Pca2_1 Hf₀.₅Zr₀.₅O₂ (111) slab in vacuum (5 cation layers), polar axis: c, ordering: alternate Hf/Zr planes, positive-face adsorbate: F⁻, negative-face adsorbate: H⁺, coverage: 1 of each per 45 Å² cell / PBEsol on r²SCAN+rVV10 geometries (remark: not checked against measurements) / surface energy γ (mean of both faces, relative to the crystal and free HF at 0 K) 0.89 J m⁻² / E − E_ref (ref.: bulk monoclinic P21/c with isolated HF at 0 K) 306.8 meV per cation / total energy of the corresponding bulk phase relative to the bulk m-phase (P21/c) 55.2 meV per cation / adsorption energy ΔE_ads of HF on the bare slab, normalized per pair of surface charges added (negative if stabilizing) -2.619 eV
Pca2_1 ZrO₂ (100) slab in vacuum (4 cation layers), polar axis: c, in-plane lattice: relaxed, reference area: as cut, adsorbates: none / PBEsol on r²SCAN+rVV10 geometries (remark: not checked against measurements) / surface energy γ (mean of both faces) 1.72 J m⁻² / ΔE vs. bulk monoclinic (P21/c) 744.0 meV per cation / total energy of the corresponding bulk phase relative to the bulk m-phase (P21/c) 52.3 meV per cation / magnitude of the vacuum-level step across the film 0.34 eV
a free-standing (-111) film of 5 cation layers cut from monoclinic (P21/c) HfO2, with 1 HF taken up on each face per 44 Å² cell / r²SCAN+rVV10 (remark: not checked against measurements) / surface energy γ (mean of both faces, relative to the crystal and free HF at 0 K) 0.69 J m⁻² / E − E_ref (ref.: bulk monoclinic P21/c with isolated HF at 0 K) 187.2 meV per cation / E_ads per HF on the clean slab (negative if exothermic) -2.219 eV